DFT results

BH2Cl adsorbed on Mo(321) / detailed balance with unit sticking on r2SCAN+rVV10//rev-vdW-DF2 (remark: the same calculation in rev-vdW-DF2 missed its lab check on binding energies; some starts fell apart, so it may be short-lived) / log10 of the desorption rate constant in s⁻¹ (200 °C): -13.9 / log10 of the desorption rate constant in s⁻¹ (300 °C): -8.5 / log10 of the desorption rate constant in s⁻¹ (400 °C): -4.8
ZnF2 adsorbed on Ir(111) / detailed balance with unit sticking on rev-vdW-DF2 (remark: this method missed its lab check on binding energies) / log10 of the desorption rate constant in s⁻¹ (200 °C): 1.0 / log10 of the desorption rate constant in s⁻¹ (300 °C): 3.3 / log10 of the desorption rate constant in s⁻¹ (400 °C): 5.0
WF<sub>5</sub>* on W(110) / detailed balance with unit sticking on optB88-vdW//rev-vdW-DF2 (remark: the same calculation in rev-vdW-DF2 missed its lab check on binding energies) / log10 of the desorption rate constant in s⁻¹ (200 °C): -21.5 / log10 of the desorption rate constant in s⁻¹ (300 °C): -14.4 / log10 of the desorption rate constant in s⁻¹ (400 °C): -9.4
SiH<sub>3</sub>CH<sub>3</sub> adsorbed on the Si-terminated CoSi<sub>2</sub>(111) surface / detailed balance with unit sticking on rev-vdW-DF2 (remark: this method missed its lab check on binding energies) / log10 of the desorption rate constant in s⁻¹ (200 °C): 12.2 / log10 of the desorption rate constant in s⁻¹ (300 °C): 12.5 / log10 of the desorption rate constant in s⁻¹ (400 °C): 12.7
Al(C<sub>2</sub>H<sub>5</sub>)Br<sub>2</sub> adsorbed at the Al-terminated γ-TiAl(110) surface / detailed balance with unit sticking on optB88-vdW//rev-vdW-DF2 (remark: the same calculation in rev-vdW-DF2 missed its lab check on binding energies) / log10 of the desorption rate constant in s⁻¹ (200 °C): -1.6 / log10 of the desorption rate constant in s⁻¹ (300 °C): 1.8 / log10 of the desorption rate constant in s⁻¹ (400 °C): 4.1
CpH adsorbed on Al-terminated Al3Ta(110) / detailed balance with unit sticking on r2SCAN+rVV10//rev-vdW-DF2 (remark: the same calculation in rev-vdW-DF2 missed its lab check on binding energies) / log10 of the desorption rate constant in s⁻¹ (200 °C): 8.5 / log10 of the desorption rate constant in s⁻¹ (300 °C): 10.0 / log10 of the desorption rate constant in s⁻¹ (400 °C): 11.0
Al(Me-amd)(CH3)2 adsorbed on Ru(10-11), Me-amd: N,N'-dimethylacetamidinate / detailed balance with unit sticking on rev-vdW-DF2 (remark: this method missed its lab check on binding energies; some starts fell apart, so it may be short-lived) / log10 of the desorption rate constant in s⁻¹ (200 °C): -10.6 / log10 of the desorption rate constant in s⁻¹ (300 °C): -4.9 / log10 of the desorption rate constant in s⁻¹ (400 °C): -0.8
N(CH<sub>3</sub>)<sub>3</sub>/θ-CuAl<sub>2</sub>(001) (Al-terminated) / detailed balance with unit sticking on r2SCAN+rVV10//rev-vdW-DF2 (remark: the same calculation in rev-vdW-DF2 missed its lab check on binding energies) / log10 of the desorption rate constant in s⁻¹ (200 °C): 6.4 / log10 of the desorption rate constant in s⁻¹ (300 °C): 8.1 / log10 of the desorption rate constant in s⁻¹ (400 °C): 9.3
SiH<sub>3</sub>I on Ni/Si-terminated NiSi(111) / detailed balance with unit sticking on r2SCAN+rVV10//rev-vdW-DF2 (remark: the same calculation in rev-vdW-DF2 missed its lab check on binding energies) / log10 of the desorption rate constant in s⁻¹ (200 °C): 9.8 / log10 of the desorption rate constant in s⁻¹ (300 °C): 10.7 / log10 of the desorption rate constant in s⁻¹ (400 °C): 11.3
BH<sub>3</sub>* on Ni(111) / detailed balance with unit sticking on optB88-vdW//rev-vdW-DF2 (remark: the same calculation in rev-vdW-DF2 missed its lab check on binding energies) / log10 of the desorption rate constant in s⁻¹ (200 °C): -5.6 / log10 of the desorption rate constant in s⁻¹ (300 °C): -1.7 / log10 of the desorption rate constant in s⁻¹ (400 °C): 1.0
SiH<sub>3</sub>CH<sub>3</sub> adsorbate on a Sc/Si-terminated ScSi(010) slab (bulk axes c < a < b) / detailed balance with unit sticking on optB88-vdW//rev-vdW-DF2 (remark: the same calculation in rev-vdW-DF2 missed its lab check on binding energies) / log10 of the desorption rate constant in s⁻¹ (200 °C): 4.0 / log10 of the desorption rate constant in s⁻¹ (300 °C): 6.1 / log10 of the desorption rate constant in s⁻¹ (400 °C): 7.5
CH<sub>3</sub>CCH on Al/Rh-terminated RhAl(110) / detailed balance with unit sticking on r2SCAN+rVV10//rev-vdW-DF2 (remark: the same calculation in rev-vdW-DF2 missed its lab check on binding energies) / log10 of the desorption rate constant in s⁻¹ (200 °C): -9.6 / log10 of the desorption rate constant in s⁻¹ (300 °C): -4.9 / log10 of the desorption rate constant in s⁻¹ (400 °C): -1.6